Simulation summary

TiZrSn2S8 (C2/m); HSEsol (remark: doubtful: it includes the strain energy of another functional's geometry); mixing enthalpy with respect to R-3m TiSn3S8 and R-3m TiZr3S8 30.46 meV atom⁻¹